iridium triantimonide (Im-3, no. 204), with r2SCAN cell and atomic positions by G0W0@r2SCAN, plus r2SCAN's shift by spin-orbit coupling => theoretical VBM–CBM gap 0.52 eV
Ag3InAl2Se6 (I-4, no. 82) by r2SCAN+SOC (remark: The undoped crystal's own electrons and holes change the coefficient by 10 μV/K or more up to 10¹⁸ per cm³ at 900 K, and the second set's often at heavier doping and lower temperature too. Those values hang on the gap, and on giving electrons and holes the same relaxation time. r2SCAN usually makes a gap too narrow. HSE06 gives these bands a gap of 1.75 eV) => Seebeck coefficient at zero doping and 600 K with 1/τ(E) ∝ DOS(E) -1018 μV/K
Ti3CrB4 (Pmmm, no. 47) by r2SCAN meta-GGA => Curie–Weiss θ 302 K
Y8CoIr2 (C2/m, no. 12) by r2SCAN meta-GGA => EFG Vzz (Ir) -12.9 ×10²¹ V/m², EFG asymmetry (Ir) 0.41
Bi2MgTiO6 (R3) by r2SCAN meta-GGA => √⟨u_c²⟩ of O at 298 K 0.087 angstrom, u_rms of O perpendicular to c at 298 K 0.090 angstrom
keutschite (AgCu2AsS4) by HSE06+SOC => undoped thermopower at 600 K with ∇T along c -130 μV/K
orthorhombic LaScO3 (001) on cubic Y3Al5O12 (110) by r2SCAN+rVV10 => W_sep 2.14 J/m², interface dipole potential -0.60 eV
Nb2IrPd (P4/mmm, no. 123) by r2SCAN meta-GGA => magnitude of e²qQ/h at the Ir site 75.9 MHz, highest Ir NQR frequency 37.9 MHz
La2CuAu (P2_1/m, no. 11), 197Au Mössbauer effect by r2SCAN meta-GGA => Au Mössbauer ΔEQ 2.33 mm/s, EFG Vzz (Au) 21.9 ×10²¹ V/m², EFG asymmetry (Au) 0.01
Li3AlN2 (Ia-3), interstitial Al by HSE06 hybrid DFT (remark: further charges may be stable) => triple donor level (+3/+2) above Ev 3.25 eV, triple donor level (+3/+2) below Ec 0.90 eV, double donor level (+2/+1) above Ev 3.61 eV, double donor level (+2/+1) below Ec 0.54 eV
Ba2ZnS3 (Pnma, no. 62), hole carriers by r2SCAN+SOC => thermoelectric power at 300 K and a carrier density of 1e+21 cm⁻³ 50 μV/K
Ca5Al2Sb6 (Pbam, no. 55) by r2SCAN+SOC (remark: The undoped crystal's own electrons and holes change the coefficient by 10 μV/K or more up to 10¹⁹ per cm³ at 600 K and up to 10²⁰ at 900 K, and the second set's often at heavier doping and lower temperature too. Those values hang on the gap, and on giving electrons and holes the same relaxation time. r2SCAN usually makes a gap too narrow. HSE06 gives these bands a gap of 0.55 eV) => Seebeck coefficient at zero doping and T = 600 K 1 μV/K
CsCr3Se3 (P6_3/m, no. 176) by r2SCAN meta-GGA => mean-field transition temperature TMF 899 K, fastest spin-wave speed 67 km/s
Hf7ZrO16 (P1), Al on Hf's site, site 1a at 0.53 0.03 0.56, in the growth that favours it most by r2SCAN with HSE06 band edges => defect formation energy with EF halfway between the VBM and CBM 0.76 eV
CrSnTe3 (R-3, no. 148) by r2SCAN+SOC => MAE per unit volume 0.40 MJ/m³, magnetocrystalline anisotropy energy 0.37 meV per magnetic atom, μ₀H_K 5.0 T, magnetic hardness parameter 3.52, theoretical (BH)_max 8 kJ/m³
CaNiP4O12 (C2/c, no. 15), temperature: 300 K by r2SCAN+U => wavenumber below which modes carry 90% of the heat in a polycrystal with 100 nm grains 223 cm^-1